DFT results

Zr4TiCN4 [Immm], O substituting for N (next to 2 Ti and 4 Zr), 25% O by r2SCAN => length of lattice vector a 3.231 Å, b lattice parameter 4.519 Å, unit-cell parameter c 16.22 Å, ⟨d_NN⟩ (dopant site, 6-fold coordination) 2.326 Å, relative change in mean atomic volume 0.332 %
Mg2GeSiN4 [Pc] by PBE => length of lattice vector a 5.125 Å, b lattice parameter 6.583 Å, unit-cell parameter c 5.420 Å
quartz-type germanium dioxide by LDA => length of lattice vector a 4.890 Å, unit-cell parameter c 5.614 Å, mass density 4.484 g/cc, mean nearest-neighbor separation 1.738 Å, closest atom–atom distance 1.738 Å; vs expt.: a = 4.972, c = 5.648 Å (quartz type), density = 4.2797 g/cm³ (α-quartz type, 299 K, X-ray density)
RuTiO₄ [Cmmm] by PBE => length of lattice vector a 6.549 Å, b lattice parameter 6.664 Å, unit-cell parameter c 2.971 Å, mass density 5.454 g/cc, mean nearest-neighbor separation 1.973 Å, closest atom–atom distance 1.956 Å
InGaAsSb [R3m] by PBE => length of lattice vector a 4.388 Å, unit-cell parameter c 21.47 Å
AlBN₂ [R3m] by PBE => length of lattice vector a 2.861 Å, unit-cell parameter c 28.09 Å
Al₂NiRh [P4/mmm] by PBEsol => length of lattice vector a 2.930 Å, unit-cell parameter c 5.811 Å
AlIn₂PAs₂ [Cm] by PBEsol => length of lattice vector a 7.182 Å, b lattice parameter 12.48 Å, unit-cell parameter c 4.140 Å, mass density 4.793 g/cc, mean nearest-neighbor separation 2.474 Å, mean interatomic distance between indium and its 4 nearest neighbouring atoms 2.600 Å
Cu3Au-type Rh₃Hf, Hf-site Zr (ZrHf), 1 in 8 by PBE => length of lattice vector a 3.942 Å, ⟨d_NN⟩ (dopant site, 12-fold coordination) 2.797 Å, relative change in mean atomic volume 0.150 %
Al₂GaInP₄ [R3m] by PBEsol => length of lattice vector a 3.931 Å, unit-cell parameter c 38.64 Å
Cd₂SSe [R3̄m] by PBE => length of lattice vector a 3.973 Å, unit-cell parameter c 19.50 Å, mass density 6.275 g/cc, mean nearest-neighbor separation 2.794 Å, closest atom–atom distance 2.776 Å
InHg [R3̄m], In-site Zn (ZnIn), 6.25% Zn by PBE => length of lattice vector a 3.613 Å, unit-cell parameter c 14.31 Å, ⟨d_NN⟩ (dopant site, 6-fold coordination) 3.040 Å, relative change in mean atomic volume -1.354 %
Mg₂SrAs₂ [P3̄m1], Mg-site In (InMg), under -3% of biaxial strain in the (0001) plane (on the ordered crystal's own axes), 25% In by PBE => length of lattice vector a 4.311 Å, unit-cell parameter c 7.945 Å, ⟨d_NN⟩ (dopant site, 4-fold coordination) 2.843 Å, relative change in mean atomic volume 4.938 %
PtSeTe [P3m1], Pt-site Sb (SbPt), 1 in 9 by PBE => length of lattice vector a 3.962 Å, unit-cell parameter c 5.385 Å, ⟨d_NN⟩ (dopant site, 6-fold coordination) 2.889 Å, relative change in mean atomic volume 3.252 %
CuCo [P3̄m1] by PBE => length of lattice vector a 2.521 Å, unit-cell parameter c 12.50 Å
SnGeSe4 [C2/m] by PBE+D3(BJ) => length of lattice vector a 13.63 Å, b lattice parameter 3.728 Å, unit-cell parameter c 12.87 Å, mass density 5.888 g/cc, mean nearest-neighbor separation 2.622 Å, conventional-cell β 119.0 degrees